M11-L run on Rh₃Ta (P6₃/mmc) finished: calculated band gap = 0.00 eV
DFT-PBEsol run on In₃GaAsBi₃ (R3m) finished: ΔE_f = 0.03 eV/atom